We ran DFT (PBEsol) on a (001)-oriented surface of Ba2CaS3 (Immm) (13.0 Å thick film) and found that its surface energy σ is 0.66 J/m².